Ru8SiGe3 in P-6m2 by r²SCAN (remark: doubtful: it includes the strain energy of another functional's geometry) → energy of formation 0.03 eV per atom
HfTi₅N₆ in P-6m2 by PBEsol → energy of formation -1.78 eV per atom
Cr₃Ge in Pm-3m by PBEsol → energy of formation 0.12 eV per atom
ordered InTe₀.₅S₀.₅ in Fmmm by r²SCAN → energy of formation -0.45 eV per atom
ordered Ta₀.₅Nb₀.₅P in Imm2 by r²SCAN → energy of formation -1.06 eV per atom
BaFe₂PAs in I4mm by MS2 (remark: doubtful: it includes the strain energy of another functional's geometry) → energy of formation -0.55 eV per atom
Al3GaO6 in R32 by MACE-MPA-0 (machine-learned potential) → energy of formation -2.86 eV per atom
InAu7O4 in C2/m by PBEsol → energy of formation 0.03 eV per atom
Ag₃Zn₃Sn₂ in Pmm2 by PET-OMAD-S (machine-learned potential) (remark: doubtful: it relaxed to a cell whose proportions differ from the given one's by over 8%) → energy of formation 0.02 eV per atom
LiBiSe₂ in P4mm by LDA → energy of formation -0.66 eV per atom
PbSe in Cmcm by PET-MAD-S 1.6 (machine-learned potential) (remark: doubtful: it includes the strain energy of another functional's geometry) → energy of formation -0.64 eV per atom [measured: PbSe (cubic, Fm-3m): formation enthalpy -103 kJ/mol]
MnCo₂ in P-3m1 by MACE-MPA-0 (machine-learned potential) → energy of formation 0.05 eV per atom